Crystal  Theory  Remark  Segregation energy from its most stable site in bulk Ru (negative if bound) [eV]
diffusion of B along the (10-11)[1-210] symmetric tilt GB in hcp Ru  RPBE  the same calculation in r2SCAN missed its lab check  -0.47